Simulation summary

When CuCr5 (Cmmm) is calculated with DFT-HSE06 (remark: doubtful: the reference from which the result counts may be unsound), the formation energy is 1.15 eV per atom. We ran mBJ on Mg3CdO4 (Cmmm) (remark: doubtful) and found that its harmonic average of the effective mass of holes over crystal directions is 1.536 m_0. When SnInCu (F-43m) is calculated with DFT-PBEsol, the electrical resistivity at 300 K is 7.5 micro-ohm cm. When In2Al3PAs4 (I-4m2) (at 8 GPa) is calculated with EV93, the relative permittivity εr (electronic contribution, averaged over directions) is 8.966 and the static refractive index n(0) averaged over directions is 2.994.